formula	system	functional	remark	result
atomic Cl adsorbed on bare bixbyite Y2O3(111)	coverage 0.52 per nm²	r2SCAN+rVV10	the gap nearly closes, so it's sensitive to the cell and method	Q_Bader(adsorbate), net -0.82 e; change in vacuum level on adsorption 0.22 eV; unsigned net spin moment of the adsorbate by Hirshfeld population analysis 0.00 μB
an isolated pair of neutral B and Os atoms	lowest electronic state found, relative to the separate atoms	scalar-relativistic r2SCAN	not checked against measurements; lacks spin-orbit coupling, which matters here	interaction energy ΔE_int at 1.3 Å 3.222 eV; interaction energy ΔE_int at 1.4 Å -0.615 eV; interaction energy ΔE_int at 1.5 Å -2.929 eV